Simulation summary

[rev-vdW-DF2] Sc6GeSe2S3 [C2/m, monoclinic]: electronic DOS in a window of about ±0.4 eV centered on the Fermi energy = 0.464 states/eV per atom
[r2SCAN-L] Cu6InGa [P-6m2]: electronic DOS in a window of about ±0.4 eV centered on the Fermi energy = 0.313 states/eV per atom
[GAM] MgIr4Zn2Ga [P4/mmm], Si substituting for Ga, 1 in 4: electronic DOS in a window of about ±0.4 eV centered on the Fermi energy = 0.529 states/eV per atom
[GGA-PBEsol] Ti6CSb [R-3, rhombohedral], substitutional Pb on the Sb site (Pb_Sb), 1/4 substitution: electronic DOS in a window of about ±0.4 eV centered on the Fermi energy = 0.881 states/eV per atom
[r2SCAN+rVV10] Ni2Rh7 [P-31m, trigonal], substitutional Fe on the Ni site (Fe_Ni), 1/6 substitution: electronic DOS in a window of about ±0.4 eV centered on the Fermi energy = 1.282 states/eV per atom, spin polarization ratio near the Fermi energy = 2.51 %, cell spin magnetic moment = 13.35 μB, maximum spin magnetic moment on a single atom = 3.337 μB
[optPBE-vdW] A15 Mo3Ge: electronic DOS in a window of about ±0.4 eV centered on the Fermi energy = 0.518 states/eV per atom
[vdW-DF3-opt1] CaSr2Ba8 [P-1, triclinic], neutral vacant Ba site (Va_Ba) (next to 7 Ba and 1 Sr), 33 atoms per supercell: electronic DOS in a window of about ±0.4 eV centered on the Fermi energy = 1.581 states/eV per atom
[r²SCAN] Ag3Ti3S8 [R-3m, rhombohedral]: electronic DOS in a window of about ±0.4 eV centered on the Fermi energy = 0.313 states/eV per atom, single-crystal elastic constant C11 = 116.1 GPa, single-crystal elastic constant C12 = 54.82 GPa, single-crystal elastic constant C13 = 60.28 GPa, single-crystal elastic constant C33 = 120.3 GPa, single-crystal elastic constant C44 = -28.34 GPa